orthorhombic Ba2TiS4 [#62] by Boltzmann equation in r2SCAN => mean fractional phonon linewidth at T = 300 K from r²SCAN Boltzmann transport calculations 9.50 %
Co4MnS8 [F-43m], temperature: 300 by Boltzmann equation in r2SCAN => mean fractional phonon linewidth at T = 300 K from r²SCAN Boltzmann transport calculations 0.55 %, fractional contribution of intermode tunnelling to κph at T = 300 K from the phonon Boltzmann equation in r2SCAN 1.19 %
tetragonal Ca3UN4 [#139] by Boltzmann equation in r2SCAN => mean fractional phonon linewidth at T = 300 K from r²SCAN Boltzmann transport calculations 19.20 %
rhombohedral Bi3AsS3 [#160], temperature: 300 by Boltzmann equation in r2SCAN+rVV10 => mean fractional phonon linewidth at T = 300 K from r²SCAN Boltzmann transport calculations 2.88 %, fractional contribution of intermode tunnelling to κph at T = 300 K from the phonon Boltzmann equation in r2SCAN 6.72 %
CsCu3TiSe4 [P21/m] by Boltzmann equation in r2SCAN => mean fractional phonon linewidth at T = 300 K from r²SCAN Boltzmann transport calculations 9.00 %
orthorhombic La2SnO [#63], temperature: 300 by Boltzmann equation in r2SCAN => mean fractional phonon linewidth at T = 300 K from r²SCAN Boltzmann transport calculations 2.68 %, fractional contribution of intermode tunnelling to κph at T = 300 K from the phonon Boltzmann equation in r2SCAN 4.00 %
cubic mercuric telluride [#216], temperature: 300 by Boltzmann equation in r2SCAN => mean fractional phonon linewidth at T = 300 K from r²SCAN Boltzmann transport calculations 8.28 %
rhombohedral LiSmS2 [#166] by Boltzmann equation in r2SCAN => mean fractional phonon linewidth at T = 300 K from r²SCAN Boltzmann transport calculations 21.00 %
rhombohedral Sn4GeTe4Se [#160] by Boltzmann equation in r2SCAN+rVV10 => mean fractional phonon linewidth at T = 300 K from r²SCAN Boltzmann transport calculations 9.80 %
orthorhombic Li3Ca2SbO6 [#70], temperature: 300, grain: 20 by Boltzmann equation in r2SCAN => mean fractional phonon linewidth at T = 300 K from r²SCAN Boltzmann transport calculations 11.90 %
monoclinic yttrium oxide hydroxide by Boltzmann equation in r2SCAN => mean fractional phonon linewidth at T = 300 K from r²SCAN Boltzmann transport calculations 89.36 %
cubic Mg3MnTe4 [#215], temperature: 300, grain: 50 by Boltzmann equation in r2SCAN => mean fractional phonon linewidth at T = 300 K from r²SCAN Boltzmann transport calculations 0.97 %, fractional contribution of intermode tunnelling to κph at T = 300 K from the phonon Boltzmann equation in r2SCAN 1.33 %
Tl3TaSe4 [I-43m] by Boltzmann equation in r2SCAN+rVV10 => mean fractional phonon linewidth at T = 300 K from r²SCAN Boltzmann transport calculations 15.76 %
monoclinic Na3ScBr6 [#14], temperature: 300 by Boltzmann equation in r2SCAN => mean fractional phonon linewidth at T = 300 K from r²SCAN Boltzmann transport calculations 16.00 %
rhombohedral LiPmTe2 [#166] by Boltzmann equation in r2SCAN => mean fractional phonon linewidth at T = 300 K from r²SCAN Boltzmann transport calculations 28.32 %
tetragonal BaH(OH) [#129] by Boltzmann equation in r2SCAN => mean fractional phonon linewidth at T = 300 K from r²SCAN Boltzmann transport calculations 27.36 %